Simulation summary

Mo at the Σ9 (114)[1-10] symmetric tilt grain boundary in bcc W, one solute atom per 0.85 nm²; GGA-PBEsol (remark: the same calculation in r2SCAN missed its lab check); ΔE$_{seg}$ for the most stable segregation site, bulk W substitutional reference (negative = attractive): -0.16 eV